- underdense amorphous InGaZnO4 of density 5.53 g/cm³, O atom (bonded to 2 In and 1 Ga; 2.50 Å from the defect) at interstitial H (charge +1; as a hydroxyl; nearest metals In at 2.6 Å, Zn at 2.7 Å, In at 2.8 Å, Ga at 3.0 Å and In at 3.1 Å): LAK on r²SCAN geometries (remark: such values missed their lab check; a learned potential made the glass) nuclear quadrupole coupling constant C_Q of ¹⁷O 4.93 MHz